[r²SCAN] low-density a-InGaZnO4 (ρ = 5.53 g/cm³), O atom (bonded to 1 Ga and 2 Zn; 1.70 Å from the defect) at an O vacancy holding two H (charge +2; as one H on metal and a hydroxyl; the missing O was bonded to 1 Ga and 2 Zn; nearest metals Ga at 2.1 Å, Zn at 2.2 Å, Zn at 2.5 Å, Zn at 3.3 Å and Ga at 3.9 Å) (remark: not checked against measurements; a learned potential made the glass; without the cell's charged background, about 0.2 eV higher per unit of positive charge; with the core hole its sign may differ): ΔEB(O 1s, initial state) with respect to the pristine-film O average = -0.01 eV, O 1s binding energy shift without final-state effects, relative to the same atom in the absence of the defect = 0.59 eV